rev-vdW-DF2 predicts that RhCl(CO)2 on Al/Rh-terminated RhAl(110) with 15.8 preadsorbed Al atoms/nm² (1.01 nm² of surface per periodic cell) (remark: this method missed its lab check on clean surfaces; the surface itself rearranges; a bond is so stretched that an adsorbate may be little more than its pieces; an adsorbed state may be short-lived; it may split as it lands) has a surface binding energy of the adsorbate, Eb (negative if bound) of -3.68 eV.
rev-vdW-DF2 gives the band of the Si-N stretch of NH2 bonded to Si (mixed with the motion of the slab's own bonds; one mode per cell) at the reacting site after the step N-HfCl3* + N2H4 → N-HfCl2(NHNH2)* + HCl (earlier: HfCl4 binds at N-H and loses Cl as HCl) on (0001)-oriented β-Si3N4 with 6.0 NH2 and 6.0 NH surface species per nm² (cell covering 1.5 square nanometres) (remark: such values missed their lab check in r2SCAN+rVV10; the product may have lower forms) a harmonic frequency ω of 869 cm^-1.
PBEsol on HSE06 geometries predicts that C_N–Be_B in h-BN (at the measured lattice, charge 0, spin 1, about C2v symmetry, nucleus: B with 3 N at 1.41 to 1.47 Å, 3.05 Å from the atom with the most spin, mean of 2 alike) (remark: the ground state is unsure) has a ¹¹B Fermi contact term A_iso of -1.73 MHz, a ¹¹B anisotropic hyperfine constant b (A∥ = a + 2b) of 0.45 MHz, a ¹¹B nuclear quadrupole coupling eQV_zz/h of 3.50 MHz and a local spin population from Voronoi analysis of 0.006 electrons.
r2SCAN+rVV10 predicts that a free-standing (101) film of 6 cation layers cut from polar orthorhombic (Pca21) Hf0.5Zr0.5O2 (polar axis c, Hf and Zr in alternate planes, bare) (remark: not checked against measurements; it may have no barrier to the lower form; only metastable) has an electron potential energy in vacuum outside the positive polar surface minus that outside the negative one of -0.90 eV.
r2SCAN+rVV10 gives one NH3 molecule in As2Se3 with an amorphous structure (lowest-energy interstitial site of one cell, centre 1.93 Å from the nearest pristine host atom, shortest contact with the host N···As 2.05 Å) (remark: not checked against measurements; a learned potential made the glass; bonds of the glass change) an energy of solution from the gas phase (negative if energetically favourable) of -0.74 eV and a zero-point energy (ZPE) contribution to the energy of solution of 0.12 eV.
rev-vdW-DF2 predicts that an ordered monolayer of the amine C6H7N (R-NH2 → RNH2*, R = phenyl) on pristine (111) facet of Au (surface density 3.92 molecules per nm², 2 in each cell) (remark: this kind of calculation missed its lab check; without the herringbone reconstruction; not every molecule is bonded to the surface) has a monolayer thickness (top atom of the uncoated surface to top atom of the molecules, excluding H) of 5.7 Å.
RPBE ΔSCF on r2SCAN+rVV10 geometries predicts that an F atom (in F5W; bonded to W; accepting 2 H bonds from N; one of 4 alike) of the adsorbed product of the step N-H* + WF6 → N-WF5* + HF on TiN(111) with a complete NH monolayer at the would-be N positions (coverage 1.08 × 10¹⁴ cm⁻²) (remark: its lab check passed, but had no case like this; an idealized termination; the product may have lower forms) has a F 1s core-level binding energy (CLBE, Fermi-level reference, aligned to one measured peak) of 684.88 eV.
r2SCAN molecular dynamics predicts that the recoil ejection of Ni from the surface of pristine nickel (110) surface (topmost Ni, 7-fold coordinated to Ni atoms of the surface, recoiling along the outward normal with an initial 5.728 eV, lateral cell area 0.68 nm², 0 K, single MD trajectory) has a Ni restoring force (t = 143.95 fs) of 0.45 eV/Å.
transition-state theory on HSE06//r2SCAN+rVV10 with r2SCAN+rVV10's prefactor predicts that an isolated Ge adatom on the bare GaN(10-10) surface (remark: the same calculation in r2SCAN+rVV10 missed its lab check on barriers; the adatom is metastable, as it's lower once it enters or rearranges the surface; assumes that the spin changes freely along the path) has a surface-diffusion hop rate per path, lowest-barrier direction, 25 °C of 380 s⁻¹, a surface-diffusion hop rate per path, lowest-barrier direction, 100 °C of 40000 s⁻¹, a surface-diffusion hop rate per path, lowest-barrier direction, 250 °C of 7.9e+06 s⁻¹ and a surface-diffusion hop rate per path, lowest-barrier direction, 400 °C of 1.5e+08 s⁻¹.
PBE0-D3(BJ) on r2SCAN+rVV10 geometries gives one H2O molecule in Hf2Si2O5N2 with an amorphous structure (lowest-energy interstitial site of one cell, centre 2.45 Å from the nearest pristine host atom, shortest contact with the host H···O 1.98 Å) (remark: not checked against measurements; a learned potential made the glass; for the intact gas, which may also react with the glass) an energy of solution from the gas phase (negative if energetically favourable) of -1.17 eV.
HSE06 predicts that interstitial Ru (Ru_i) diffusion in HfSiO4 in I41/amd (path: the lowest for long-range travel along one line, charge +2) (remark: a change of spin could lower the barrier; the supercell may bias an open shell's anisotropy; not checked against measurements) has a lowest eigenvalue of the saddle-point elastic dipole tensor relative to the orientation-averaged ground state (positive for lattice expansion) of -2.3 eV, a middle principal value of the elastic dipole difference between the transition state and the orientational average of the ground state, positive for expansion of 11.3 eV and a maximum eigenvalue of the elastic dipole difference P_saddle − ⟨Pgs⟩, with ⟨ ⟩ the average over orientations (positive = expansive) of 16.6 eV.
ωB97M-V//ωB97X-D3(BJ) gives the B(CH2)(CH3)2 + H2O abstraction channel of the gas-phase B(CH3)3 + OH reaction (remark: this method missed its lab check on activation energies) a ΔH‡(298 K) relative to separated reactants on the doublet surface of 0.1 kJ mol⁻¹.
rev-vdW-DF2 gives CCHCHC on Rh(100) (remark: this method missed its lab check) a formation energy referenced to gas-phase CH4 and H2 of 3.50 eV.
ωB97M-V/C-PCM//B3LYP-D4 gives the transformation of H2O2 plus SiH(OH)2(NHSiH3) into SiH3(NH2) plus SiH(OH)2(OOH) under aqueous conditions (undissociated species, c = 1 mol/L, pure H2O as implicit solvent only) (remark: checked against only a few measurements) a change in Gibbs energy on reaction at 25 °C of -18.2 kJ mol⁻¹.
BEEF-vdW on rev-vdW-DF2 geometries predicts that an ordered monolayer of the phosphonic acid C6H7O3P (R-PO(OH)2 → RPO3H* + H*, R = phenyl, H* on a surface anion) on bare m-ZrO2(001) surface (remark: this kind of calculation missed its lab check; at one density or more, includes a rearrangement of the surface; at one density or more, protons moved, so the layer isn't quite the equation's product) has a coverage Γ with the lowest energy per adsorbed molecule (2.48 or 3.73) of 2.48 molecules/nm².
r²SCAN predicts that O vacancy in amorphous In–Sb–O with a cation ratio In:Sb of 5:1 (EF − E_CBM = 0, Δμ = 0 with respect to ½O2) (remark: a learned potential made the glass; not checked against measurements) has a site-to-site variation (standard deviation) of ΔHf for the defect with charge +2 of 0.64 eV.
HSE06 on r2SCAN geometries predicts that a Zn atom (bonded to 4 O; 3.67 Å from the defect) at interstitial H (charge -1; as H on metal; nearest metals Zn at 1.7 Å, Zn at 1.7 Å, Ga at 2.6 Å, Ga at 3.0 Å and Zn at 3.6 Å) in amorphous In-Ga-Zn-O (In:Ga:Zn = 1:3:2) (remark: such values missed their lab check; a learned potential made the glass; usually not the lowest form at this charge) has a zinc-67 quadrupolar coupling C_Q of 25.0 MHz.
harmonic transition-state theory on r2SCAN+rVV10//rev-vdW-DF2 gives the elementary step cyclo[CH(SiI2)CHCHCHCH]* → cyclo[CH(SiI)CHCHCHCH]* + I* on tetragonal MoSi2(110) with mixed Mo/Si termination (remark: the same calculation in rev-vdW-DF2 missed its lab check on barriers; the saddle has no imaginary mode on a rigid slab) a log10 of the forward rate coefficient in s⁻¹ at 200 °C of 6.5, a log10 of the forward rate coefficient in s⁻¹ at 300 °C of 7.5, a log10 of the forward rate coefficient in s⁻¹ at 400 °C of 8.2 and a lg(k_rev/s⁻¹) at 300 °C, site-normalised, unit coverages of 5.8.
r2SCAN with HSE06 band edges gives vanadium (V, which isn't a vacancy) on Nb's site in ferroelectric LiNbO3 in R3c (remark: a charge may not be stable; such peaks were too low in GaN; this method missed its lab check on levels) a peak photon energy emitted if hole capture by the -1 charge state is radiative of 2.45 eV.
r²SCAN gives interstitial C (C_i) diffusion in VSi2 in P6222 (C surrounded by 2 Si and 2 V at the rate-determining saddle point for three-dimensional diffusion) a lower vibrational energy ħω of C perpendicular to the migration path (host atoms fixed) of 72 meV and a vibrational quantum of C for the higher of two modes orthogonal to the reaction coordinate (rigid host) of 89 meV.
binary-encounter-Bethe (BEB) theory on G0W0 levels//ωB97X-D3(BJ) predicts that gaseous Ir(MeCp)(C2H4)2 (name: bis(ethylene)(methylcyclopentadienyl)iridium) (remark: not checked against measurements) has a total ionisation cross section σ_ion for 8 eV electrons of 0.179 Å², a total ionisation cross section σ_ion for 10 eV electrons of 1.66 Å², a total ionisation cross section σ_ion for 12 eV electrons of 3.86 Å², a total ionisation cross section σ_ion for 15 eV electrons of 7.97 Å², a total ionisation cross section σ_ion for 20 eV electrons of 15.6 Å² and a total ionisation cross section σ_ion for 30 eV electrons of 26.2 Å².
r²SCAN gives Ga diffusion via vacancies in TaC in Fm-3m (replacing carbon, with a carbon-site vacancy as its partner) (remark: not checked against measurements; activation energies built on it missed their lab check) a barrier to long-range 3D migration of 3.44 eV and a highest saddle-point energy for solute jumps, relative to the most stable solute–vacancy pair of 3.44 eV.
r2SCAN+rVV10//rev-vdW-DF2 gives SiH3Cl adsorbed on Si-terminated tetragonal WSi2(112) precovered with 4.0 N(CH3)2 per nm² (1.24 nm² cell) (remark: the same calculation in rev-vdW-DF2 missed its lab check on clean surfaces) a surface binding energy of the adsorbate, Eb (negative if bound) of -0.33 eV and a ΔE_ads relative to the clean surface (positive = weaker adsorption) of 0.01 eV.
HSE06 predicts that Be on Si's site next to Cl on C's site in 4H-SiC in P63mc (in its lowest form at each charge) (remark: not checked against measurements) has a relaxation volume in charge state +1 with the Fermi level at the valence band maximum of 6.8 Å^3, a ΔV_rel (q = +1, EF = EC) of 7.1 Å^3, a dE_f/dε_∥ ((001) biaxial strain, tension positive, charge state +1, EF = E_VBM) of -216 meV/%, a strain sensitivity of the defect formation energy under [100] uniaxial tensile stress, signed minimum over orientations (q = +1, Fermi level at VBM) of -89 meV/% and a formation energy change per unit tensile strain under [100] uniaxial stress, highest value over orientations, q = +1, EF at the valence band maximum of -83 meV/%.